Computed values

CrCoBr4 (Cmmm, orthorhombic) (under an applied pressure of 2 GPa) was studied in DFT-r2SCAN, where its density of states within about 0.2 eV of the Fermi level equals 0.611 states/eV per atom, its spin polarisation near the Fermi level equals 100 % and its largest spin moment on one atom equals 3.234 μB.

A sheet of AgBP2S6 (-1.5% biaxial strain in its plane) was studied in DFT-PBE, where its electron affinity equals 4.39 eV.

Within MACE-MPA-0 (machine-learned potential), In3PAsSb (Pm, monoclinic) is found to have a volume of 30.6 Å³ per atom.

SnGeSeTe (R3m, rhombohedral) was studied in MACE-MPA-0 (machine-learned potential), where its lowest optical phonon at the zone centre (negative if imaginary) equals 58.64 cm⁻¹.

Within DFT-PBE, zinc-blende GaBi (F-43m) (at 4 GPa) (remark: doubtful) is found to have a density of states within about 0.2 eV of the Fermi level of 0.089 states/eV per atom.

inverse perovskite Sr3SnO was studied in DFT-r2SCAN, where its longitudinal speed of sound in a polycrystal equals 4.597 km/s, its transverse speed of sound in a polycrystal equals 2.874 km/s and its elastic Debye temperature equals 312.8 K.

Within DFT-PBE, SnSi3 (P-4m2) (+3% biaxial strain in the (001) plane) is found to have a calculated smallest direct gap of 0.398 eV.

Ru4Ge3Si (R3) was studied in DFT-r2SCAN, where its volume equals 14.0 Å³ per atom.